Formula, Space group, System, Theory, Remark, Result
C34H42N6NiS4, "P-1, no. 2", at 2 GPa, r²SCAN+D3(BJ), doubtful: two programs disagree under rVV10, lattice constant b 8.087 angstrom; unit-cell edge length c 15.83 angstrom
AcCuF6, R-3m, -, SevenNet-l3i5+D3(BJ) (machine-learned potential), not the ground state, second-order elastic constant C11 162.3 GPa; second-order elastic constant C12 79.32 GPa; second-order elastic constant C13 77.55 GPa; second-order elastic constant C33 212.8 GPa; second-order elastic constant C44 31.62 GPa
C8H6Se2, "P21/c, no. 14", at 4 GPa, rVV10, doubtful: two programs disagree under rVV10, electron effective mass 1.52 mₑ
NdRh6Ge4, "P-6m2, no. 187", -, PBEsol, -, ΔHf -0.8 eV per atom
MgGeF6, "P-31c, no. 163", -, MVS, doubtful, hole effective mass (harmonic mean over directions) 7.301 mₑ
Ba2PdO3, Immm, -, PBEsol, -, ΔHf -2.0 eV per atom
V4TiC5, "R-3m, no. 166", +2% biaxial strain in the (0001) plane, HSE06, -, D(E) averaged from about 0.2 eV below to about 0.2 eV above EF 0.232 states/eV per atom; strain energy 15.86 meV per atom; ⟨σ∥⟩ (tension positive) 13.74 GPa
FePt2Ni4, "C2/m, no. 12", -, PET-OMat-S (machine-learned potential), -, V/N 12 Å³ per atom
MnCo2Pt8, "C2/m, no. 12", -2% biaxial strain in the (100) plane, PBEsol, -, longest center-to-vertex distance in the Mn coordination polyhedron 2.754 angstrom; lattice strain perpendicular to the (100) planes 2.413 %
Ba4Co, Pm-3m, -, HISS, without LO-TO splitting, maximum zone-center phonon frequency (no LO-TO splitting) 100 cm⁻¹
HfPt2SSe5, Cm, -, r²SCAN+rVV10, -, computed Eg^dir 1.061 eV
WCd6, "Fm-3m, no. 225", -, r2SCAN, -, D(E) averaged from about 0.2 eV below to about 0.2 eV above EF 0.532 states/eV per atom; polycrystalline shear modulus in the Voigt-Reuss-Hill approximation 37.38 GPa; isotropic Young's modulus in the Voigt–Reuss–Hill (VRH) scheme 98.17 GPa; second-order elastic constant C11 116.7 GPa; second-order elastic constant C12 73.04 GPa; second-order elastic constant C44 53.58 GPa
Mo10Si6C, "P-31m, no. 162", -, PET-OMat-S (machine-learned potential), -, ΔHf -0.3 eV per atom
ZrNbSnS6, P-31c, -, HSE06+D3(BJ), -, computed band-gap energy 0.0 eV
Sc2CO, R-3m, -, PBEsol, -, V/N 13 Å³ per atom
Ag2AuGaF6, "C2/m, no. 12", -, PBEsol, doubtful, mean distance to the closest neighbouring atom 2.008 angstrom
CoNiCuAl2, "P3m1, no. 156", at 6 GPa, r2SCAN, -, relative volume variation -3.617 %
C22H10Cl4N2, "P-1, no. 2", at 1 GPa, HSE06+D3(BJ), -, computed band-gap energy 2.0 eV
IrSbTe, "P213, no. 198", -1% biaxial strain in the (111) plane, r2SCAN, -, V/N 22 Å³ per atom
Pb3Si13, "R3m, no. 160", at 4 GPa, r2SCAN, -, D(E) averaged from about 0.4 eV below to about 0.4 eV above EF 0.132 states/eV per atom
Sr3Bi2Se4Te2, "R-3m, no. 166", -, r²SCAN+D4, -, computed Eg^dir 1.082 eV
LuGaCl6, "C2, no. 5", -, HSE06+D3, -, density ρ 3.517 g/cc; mean distance to the closest neighbouring atom 2.405 angstrom; a 6.409 angstrom; lattice constant b 11.11 angstrom; unit-cell edge length c 6.426 angstrom; lattice parameter β (conventional cell) 109.2 degrees
Ti2Mn2Ir2GaSi, C222, spins parallel, r2SCAN, -, net magnetization 0.1 μ_B/atom
InGa5B2P8, "R3m, no. 160", -1.6% uniaxial strain along [0001], PBEsol, -, V/N 18 Å³ per atom